DFT results

[RPBE] SiO2 on Si0.5Ge0.5(001) strained to the silicon lattice, Si dangling bond (backed by two Si and one Ge, a centre of the Pb family) near the interface, 0.9 Å into the Si0.5Ge0.5 from interface 1, total charge 0, reaction: Si-H + HF → Si-F + H2 (remark: one path at one site in one model; the products have a lower arrangement; not checked against measurements): energy of the final state with respect to the neutral passivated site alone and a free HF molecule = -0.26 eV